formula & space group & case & functional & remark & result \\
\hline
CsAlH2 & Cmcm & - & HSE06 hybrid DFT & - & computed VBM–CBM gap 1.40 eV \\
Mg2ScCu & I4/mmm & (100) surface, 11.1 Å film & HSE06 hybrid DFT & doubtful: it includes the strain energy of another functional's geometry & γ_surf 1.05 J/m2 \\
ordered BaSe0.25Te0.75 & Cmmm & - & r2SCAN meta-GGA & - & compression modulus 32 GPa \\
(0 1 0)-oriented LaY5Sb6 surface & C2/m & 19.6 Å film & optPBE-vdW & - & average DOS within approximately ±0.2 eV of the Fermi level 0.242 states/eV per atom \\
CdBeZnHgTe4 & I-4 & - & GGA-PBEsol & - & crystallographic density D_x 6.391 g/cc; ⟨d_NN⟩ 2.559 Å; lattice constant a 6.197 Å; c-axis length 12.15 Å; average bond length from Zn to its 4 closest atoms 2.629 Å; average bond length from Be to its 4 closest atoms 2.445 Å \\
TaNb2Si2 & P4/mbm & neutral Ta vacancy defect, 30-atom cell & TM & - & average DOS within approximately ±0.4 eV of the Fermi level 0.450 states/eV per atom \\
SrAg4In8 & C2/m & - & GGA-PBEsol & - & average DOS within approximately ±0.4 eV of the Fermi level 0.327 states/eV per atom \\
CaV4O10 & Pm & - & HSE06 hybrid DFT & - & average DOS within approximately ±0.4 eV of the Fermi level 0.015 states/eV per atom; largest atomic spin magnetic moment 0.767 μ_B \\
Mg3Pt12Bi & P4/mmm & Pt-site Ag (site 3 of 5), 1 in 24 & r2SCAN meta-GGA & - & lattice constant a 3.977 Å; c-axis length 16.02 Å; ⟨d_NN⟩ (dopant site, 12-fold coordination) 2.804 Å; relative variation of the volume per atom 0.504 % \\
(11-20)-oriented TlMnAsI6 surface & P312 & 3.7 Å film & PET-OMat-S (machine-learned potential) & - & γ_surf 0.06 J/m2 \\
La3CrO & Pm-3m & - & WC & - & net spin moment 0.75 μB/atom \\
Zr5Pb3Te & P6_3/mcm & neutral Zr vacancy defect (8-fold site), 36-atom cell, from the pure elements & GGA-PBEsol & - & formation enthalpy 2.61 eV \\